| Crystal | Space group | Theory | Result |
|---|---|---|---|
| lead disulfide | P4₂/mnm | DFT (LDA) | lowest zone-centre optic mode frequency (negative when imaginary) -89.09 1/cm |
| NaAuF2 | P63/mmc | DFT-PBEsol | lowest zone-centre optic mode frequency (negative when imaginary) -88.65 1/cm; RI at 589 nm 2.834; RI at 193 nm 1.458; extinction coefficient κ (λ = 193 nm) 0.719; absorption edge at α = 10 μm⁻¹ 2.002 eV |